First-principles data

Compound; Space group; Case; Functional; Remark; Result
gas-phase dissociative ionization e⁻ + ZnEt(OEt) → ZnEt⁺ + OEt + 2 e⁻; -; -; CCSD(T)//ωB97X-D3(BJ); "not checked against measurements; a structure keeps a stray imaginary mode"; 0 K thermochemical limit for the reaction 10.83 eV
hydroxylated monoclinic HfO2(-111), with 2.3 terminal OH and 2.3 bridging OH per nm²; -; "N atom (in C6H18HfN3; bonded to 2 C and Hf, and to Hf of the surface; one of 2 alike) of the adsorbed product of the step O-H* + HfCp(NMe2)3 → O-Hf(NMe2)3* + CpH, coverage 0.76 per nm²"; r²SCAN+rVV10; the product may have lower forms; "shortest N–C bond length 1.47 Å; longest N–C bond length 1.48 Å; d_N-Hf 2.17 Å; N(adsorbate)-Hf(surface) bond distance 2.35 Å; height h above the top non-H atom of the adsorbate-free slab 0.6 Å"
Cu; Fm3̄m; Al randomly substituted for Cu, concentration of 5.8 per 100 host sites; r²SCAN on PBEsol geometries; -; g(EF), electronic density of states per atom at the Fermi level 0.27 states/(eV atom)
surface reaction SiOC(CF₃)(CHC(CF₃)(O))(ads) → hfac(ads) + Si(ads) on Ir(111); -; hfac: hexafluoroacetylacetonate; r²SCAN+rVV10//rev-vdW-DF2; not checked against measurements; reaction energy with each species adsorbed separately 0.37 eV
clean TiN(100) surface; -; "F atom (in F5Mo; bonded to Mo) of the adsorbed product of the step MoF6 → MoF5* + F*, adsorption density 0.86 nm⁻²"; RPBE ΔSCF on r²SCAN+rVV10 geometries; "not checked against measurements; the program warned about the relaxation's electronic state; may be in another magnetic state; the product may have lower forms"; F 1s binding energy shift relative to F bonded to Mo in gas-phase MoF₆ (work function of the adsorbate-free surface added) -7.19 eV
gas-phase dissociative ionization e⁻ + Zn(iPr)2 → Zn(iPr)⁺ + iPr + 2 e⁻; -; -; ωB97M-V//ωB97X-D3(BJ); not checked against measurements; 0 K thermochemical limit for the reaction 9.28 eV
reaction Al(Me-amd)(C2H5)2* → Al(C2H5)2* + Me-amd* on Al-terminated θ-CuAl2(001); -; Me-amd: N,N'-dimethylacetamidinate; harmonic transition-state theory on r²SCAN+rVV10//rev-vdW-DF2; "the same calculation in rev-vdW-DF2 missed its lab check on barriers; a lower path, on which other bonds change too, may exist; DFT didn't follow the whole path"; "log10 of the rate constant of the forward reaction in s⁻¹ at 200 °C -2.8; log10 of the rate constant of the forward reaction in s⁻¹ at 300 °C 0.1; log10 of the rate constant of the forward reaction in s⁻¹ at 400 °C 2.2; log10 of the reverse rate coefficient in s⁻¹ per surface site at 300 °C, for unit coverages of the reacting species 0.7; log10 of the reactive sticking coefficient at 300 °C -4.7"
α-cristobalite SiO₂(101) with 4.9 Cl per nm² and adsorbed HfCl₄; -; associative (non-dissociative) adsorption at 0.61 nm⁻²; RPA@PBEsol//r²SCAN+rVV10; not checked against measurements; adsorption energy (negative if bound) -0.26 eV